Computed values

Calculations on the Cr4 Fe1 Nb5 (110) surface in P4/mmm, #123 (t_film = 6.5 Å) with r2SCAN+rVV10 yield a density of states N(E) averaged over approximately EF ± 0.2 eV of 0.834 states/eV per atom, a spin polarisation near the Fermi level of -28.47 % and a maximum local spin moment of 2.773 μB. With r²SCAN, we obtain for the (100) surface of HfTaN in P4/nmm (6.5 Å film) a WF of 3.36 eV. Calculations on the Ba2 Cu1 Zn1 (10-10) surface in P63/mmc, #194 (t_film = 7.7 Å) with r²SCAN (remark: doubtful: the k-mesh, or the interpolation on it, may be too coarse) yield a density of states N(E) averaged over approximately EF ± 0.2 eV of 0.918 states/eV per atom. Calculations on Ba3 Ca1 Sr2 in Cmmm, #65 with rMS-RPBEl yield a density of states N(E) averaged over approximately EF ± 0.4 eV of 1.492 states/eV per atom. With GGA-PBEsol, we obtain for Al1 Mn3 Nb2 in P63/mmc, #194 a ΔEf of -0.25 eV per atom. Calculations on P substituting for Se (site 1 of 2) in CdZn5S4Se2 in Pm (1 in 4) with HSE yield a calculated width of the largest electronic gap close to EF of 2.251 eV and a calculated occupied-unoccupied gap of 0.000 eV. With r²SCAN, we obtain for a slab model of the (100) surface of Rh7 V3 (~13 Å thick ({110} of the parent cubic lattice)) a WF of 4.26 eV. Calculations on the Cd1 Mg1 S2 (010) surface in Pna21, #33 (t_film = 4.1 Å) with HSE yield a CBM depth below vacuum of 3.15 eV. Calculations on Cd incorporated on the Pd sublattice in Hf3 Pd3 Zn2 in P63/mcm, #193 (substitution level 1/12) with r2SCAN+rVV10+SOC yield a density of states N(E) averaged over approximately EF ± 0.4 eV of 0.561 states/eV per atom. With r2SCAN+SOC, we obtain for the Al2 Mo1 Ti1 (100) surface in Imm2, #44 (t_film = 12.2 Å) a WF of 4.04 eV. Calculations on a neutral Ti antisite on the Ge site in Ge2 Si1 Ti6 in P31m, #157 (54-atom supercell, referenced to the pure elements) with WC (remark: doubtful: it includes the strain energy of another functional's geometry) yield an energy of formation of 3.19 eV. With HSE, we obtain for a neutral Sn vacancy (site 2 of 2) in Al2 N8 Sn3 Zn3 in P-4, #81 (32-atom supercell, referenced to the pure elements) (remark: doubtful: it includes the strain energy of another functional's geometry) an energy of formation of 7.14 eV. With PBEsol+DMFT, we obtain for a neutral Ge vacancy in Ge1 Mo1 O5 Sr1 in C2/c, #15 (periodic cell with 32 atoms) a highest long-lived on-site d-electron moment in the paramagnetic (PM) phase of 0.521 μB and a largest instantaneous d-shell moment m_inst of 1.633 μB. With r²SCAN, we obtain for a neutral C vacancy in C1 Co1 Mg1 Ni2 in P4/mmm, #123 (periodic cell with 30 atoms) a density of states N(E) averaged over approximately EF ± 0.4 eV of 0.541 states/eV per atom. With DFT-LDA, we obtain for the (11-20) surface of Ta2CN in P-6m2 (7.4 Å film) a WF of 4.27 eV. Calculations on the Ba1 Ca2 O1 Sb2 Sr1 (100) surface in I4mm, #107 (t_film = 12.0 Å) with r2SCAN+rVV10 yield a surface formation energy of 1.08 J/m².